Simulation summary

* zinc-blende SnC (F-43m), (110) surface, 7.2 Å film, hydrogen-capped: HSE06@PBE electron affinity 2.18 eV
* GaAlO3 (11-20) surface (R3c), 4.9 Å thick: RPBE electron affinity 4.49 eV
* TiO2 (Pnma), (001) surface, 9.0 Å film: PBE electron affinity 4.01 eV; vs experiment: TiO2 (phase not stated): electron affinity 4 eV
* cubic SrF2 (Fm-3m), (311) surface, 5.3 Å film: LDA electron affinity 1.64 eV